Computed values

Formula & Case & Functional & Remark & Quadrupole interaction constant C_Q of the ⁷¹Ga nucleus [MHz] & Asymmetry η$_Q$ of the quadrupole coupling tensor \\
\hline
amorphous 10:1:1 indium-gallium-zinc oxide & Ga atom (bonded to 4 O at 1.81 to 1.88 Å), quenched, defect-free, sample ID 1 & r²SCAN & such values missed their lab check; a learned potential made the glass; the sign means little, as η is near 1 & 15.0 & 0.97 \\